Calculated properties

r2SCAN meta-GGA run on TaSiCSn in Pmm2, No. 25 finished: density of states within about 0.2 eV of the Fermi level = 0.544 states/eV per atom, mean Fermi velocity = 3.678 10⁵ m/s
GGA-PBEsol run on W2MoSi6 in Immm finished: density of states within about 0.2 eV of the Fermi level = 0.090 states/eV per atom
r2SCAN meta-GGA run on PtSi4 in P4/nbm, No. 125 (remark: doubtful: the k-mesh, or the interpolation on it, may be too coarse) finished: density of states within about 0.2 eV of the Fermi level = 0.267 states/eV per atom
LAK run on TaNbRu2 in P4/mmm, -3.6% biaxial strain in the (001) plane (remark: doubtful) finished: density of states within about 0.2 eV of the Fermi level = 0.681 states/eV per atom, energy relative to the unstrained cell = 50.56 meV/atom
r2SCAN meta-GGA run on Hf2CN in Pmmn, No. 59 finished: density of states within about 0.2 eV of the Fermi level = 0.192 states/eV per atom
AM05 run on 4H-Cu in P63/mmc finished: density of states within about 0.2 eV of the Fermi level = 0.318 states/eV per atom, mean Fermi velocity = 10.07 10⁵ m/s
GGA-PBEsol run on Ta2N in P-3m1, No. 164 finished: density of states within about 0.2 eV of the Fermi level = 0.373 states/eV per atom, mean Fermi velocity = 6.573 10⁵ m/s
vdW-DF-cx run on layered perovskite Sr2RuO4 in I4/mmm, -1.5% biaxial strain in the (001) plane finished: density of states within about 0.2 eV of the Fermi level = 0.433 states/eV per atom